Simulation summary

## Mg4VN4 (P-43m), no spin
GGA-PBEsol results
atomic volume: 12.1 A^3/atom

## K₂PdC₂ (potassium palladium carbide) (P3̄m1), under uniaxial strain of +1.2% in the [0001] direction
GGA-PBE results
atomic volume: 24.6 A^3/atom

## Au₃InSb (gold indium antimonide) (P2/m)
GGA-PBEsol results
atomic volume: 21.6 A^3/atom

## CoAl2 (I4/mmm)
GGA-PBEsol results
atomic volume: 12.6 A^3/atom